Computed values

MgAl in R-3m / AM05 / density of states within about 0.2 eV of the Fermi level 0.416 states/eV per atom / mean Fermi velocity 11.82 10⁵ m/s
CeCuSn in P63mc / DFT-PBEsol (remark: doubtful) / density of states within about 0.2 eV of the Fermi level 2.063 states/eV per atom